Within PBEsol, the (100) surface plane of SrTiNiAs<sub>2</sub> (strontium titanium nickel arsenide) in I-4m2 (film 3.9 angstroms in thickness) is found to have an EA of 3.5 eV.
The (100) surface plane of ordered Hg<sub>0.4</sub>Zn<sub>0.6</sub>S in Imm2 (film 7.8 angstroms in thickness) was studied in r2SCAN, where its EA equals 4.3 eV.
Within r2SCAN, the (100) surface plane of Sr<sub>2</sub>CdAs<sub>2</sub> (strontium cadmium arsenide) in Cmc2<sub>1</sub> (film 6.6 angstroms in thickness) is found to have an EA of 3.3 eV.
Within SG4, the (11-20) surface plane of Pb<sub>2</sub>CdSnSe<sub>4</sub> (lead cadmium tin selenide) in R3m (film 4.2 angstroms in thickness) is found to have an EA of 3.3 eV.
Within LDA, a sheet of SnZnSe2 in P63mc (2 layers) (remark: doubtful) is found to have an EA of 5.7 eV.
Within HSE06, the (010) surface plane of BaSn<sub>2</sub>Te<sub>3</sub> (barium tin telluride) in P-1 (film 20.9 angstroms in thickness) is found to have an EA of 4.6 eV.
The (11-20) surface plane of Sr<sub>3</sub>SSe<sub>2</sub> in P-3m1 (film 10.8 angstroms in thickness) was studied in vdW-DF3-opt1, where its EA equals 2.6 eV.
Within PBEsol, the (100) surface plane of Y<sub>2</sub>MnAsO<sub>8</sub> in I-4m2 (film 10.6 angstroms in thickness) is found to have an EA of 5.1 eV.
Within r2SCAN, the (010) surface plane of LiSeAsS in Cm (film 7.9 angstroms in thickness) is found to have an EA of 4.4 eV.
Within HSEsol, the (110) surface plane of GaNbO<sub>4</sub> (gallium niobate) in I4<sub>1</sub>md (film 7.0 angstroms in thickness) is found to have an EA of 4.5 eV.
A two-dimensional crystal of ZrSnSSe<sub>3</sub> in Pmn2<sub>1</sub> (1L) was studied in r²SCAN+D3(BJ) (remark: doubtful), where its EA equals 6.1 eV.
The (100) surface plane of ordered In<sub>0.5</sub>Ga<sub>0.5</sub>S in P2<sub>1</sub>/m (film 12.7 angstroms in thickness) was studied in HISS, where its EA equals 3.9 eV.